DFT results

- SrCuSb (P63/mmc), (11-20)-oriented surface, thickness t = 6.7 Å: GGA-PBE ionization potential 3.82 eV
- GeSiN2O (Cc): GGA-PBE shortest distance between two atoms 1.637 Å
- Ba3SrSn4O12 (Pmm2): SevenNet-l3i5 (machine-learned potential) highest zone-centre vibration of the computed cell 692.6 cm⁻¹, energy of mixing from SrSnO3 and BaSnO3 in the Imma structure 9.033 meV/atom
- ordered Hf0.5Zr0.5O2 (Pban): GGA-PBEsol volume 10.9 Å³ per atom
- In2Al3P5 (Cm), neutral Al-on-In antisite (site 1 of 2), 30-atom cell, from the pure elements: PET-MAD-S 1.6 (machine-learned potential) defect formation energy -0.87 eV
- Si3As4 (P31c): GGA-PBEsol energy of formation 0.11 eV per atom
- B2 HfRu (Pm-3m), (1 1 0)-oriented surface, thickness t = 9.1 Å: DFT-LDA work function 4.65 eV
- silver (C2/m), (1 0 0)-oriented surface, thickness t = 8.8 Å: EAM (force field) surface energy 1.08 J/m² [lab value: Ag (Fm-3m): mean surface energy 1.14 J/m²]
- Ru6Ga5Al (Pmmm), neutral V_Ru (next to 8 Ga), cell size N_atoms = 24: GGA-PBE density of states within about 0.4 eV of the Fermi level 0.749 states/eV per atom
- Nb5C2N3 (Cm), neutral V_Nb (site 5 of 5), cell size N_atoms = 30: r2SCAN meta-GGA density of states within about 0.4 eV of the Fermi level 0.384 states/eV per atom
- NbTaTi2O8 (C2/m): GGA-PBE (remark: doubtful: it includes the strain energy of another functional's geometry) energy of formation -2.82 eV per atom
- Mg2GeSnN4 (Pc): optB88-vdW (remark: doubtful: it includes the strain energy of another functional's geometry) energy of formation -0.58 eV per atom
- ordered GaP0.5As0.5 (Pmn21), (1 0 0)-oriented surface, thickness t = 4.0 Å: revPBE+D3(BJ) ionization potential 5.58 eV
- Al2NP (P-4m2), (1 0 0)-oriented surface, thickness t = 5.3 Å: r2SCAN meta-GGA mean distance to the nearest neighbour 2.016 Å, distance between the film's outermost nuclei 4.233 Å, shortest distance between two atoms 1.885 Å
- In3Al2As4Sb (R3m), (11-20)-oriented surface, thickness t = 8.6 Å: PBE+D3 (remark: doubtful: it includes the strain energy of another functional's geometry) surface energy 0.60 J/m²
- ScGe2SbSe5 (P3m1): rev-vdW-DF2 (remark: doubtful) mean electron mass 0.58 electron masses
- ordered GeS0.5Se0.5, Sb_S (site 1 of 2) in a sheet, 25% Sb-doped: r2SCAN meta-GGA (remark: doubtful: the moment doesn't fit the electron count, so bands are partly filled on this k-mesh) net spin moment of the cell 0.556 μB, largest spin moment on one atom 0.069 μB
- ordered CdSe0.75S0.25 (P-43m): PET-OMAD-S+D3(BJ) (machine-learned potential) volume 26.4 Å³ per atom
- CdZn4S4Te (Cm), Ga substituting for Zn (site 2 of 4), 1 in 12: GGA-PBE (remark: doubtful: the moment doesn't fit the electron count, so bands are partly filled on this k-mesh) net spin moment of the cell 0.789 μB, largest spin moment on one atom 0.212 μB
- Al5Ga3PAs7 (Cm): GFN1-xTB (tight binding) bulk modulus 64 GPa
- ordered Hg0.5Zn0.5Te (R3m), (11-20)-oriented surface, thickness t = 4.5 Å: GGA-PBE surface energy 0.11 J/m²
- PtNiAlAs (Pmn21), (100) surface, 7.4 Å film: DFT-LDA (remark: doubtful: it includes the strain energy of another functional's geometry) surface energy 1.50 J/m²
- ScInN2 (P4/mmm), (110) surface, 11.4 Å film: WC (remark: doubtful: the gap is so narrow that the bands may be crossed or inverted) calculated smallest direct gap 0.585 eV
- wurtzite CdTe (P63mc), (10-10) surface, 11.9 Å film: GGA-PBEsol ionization potential 5.26 eV [lab value: CdTe (F-43m): ionisation energy 5.7 eV]